Computed values

Formula & Symmetry & Case & Functional & Result \\
\hline
Sb2SeTe2 & R-3m & sheet, 1 layer & SevenNet-0+D3(BJ) (machine-learned potential) & ΔHf -0.10 eV/atom \\
ScCu3In2O6 & C2/m, monoclinic & - & PBE0 & calculated widest gap in the density of states around EF 3.083 eV; calculated gap between the highest occupied and lowest unoccupied levels 3.083 eV \\